Simulation summary

compound	case	functional	remark	ΔE_seg, most stable site, referenced to the like site in bulk TiSi2 (negative for binding) [eV]
Al substituting for Ti at the (011) twin boundary in C54 TiSi2	0.88 solute atoms per nm², with a the shortest axis and c the longest	r2SCAN	not checked against measurements	-0.52